Simulation summary

According to r2SCAN+rVV10, a (010) slab of Ga₂GeTe (space group Pmn2₁) has a γ_surf of 0.42 J/m2.
According to r2SCAN+rVV10, Rb₂PbGe (space group C2) has a ΔE_f of -0.29 eV atom⁻¹.